When a Zn atom (bonded to 4 O; 3.76 Å from the defect) at interstitial H (charge -1; as H on metal; nearest metals Zn at 1.6 Å, In at 2.1 Å, Ga at 2.3 Å, Ga at 2.9 Å and Ga at 3.0 Å) in amorphous InGaZnO4 (cooled at 270 K/ps) is calculated with LAK on r2SCAN geometries (remark: such values missed their lab check; a learned potential made the glass; usually not the lowest form at this charge), the C_Q(⁶⁷Zn) is 16.0 MHz.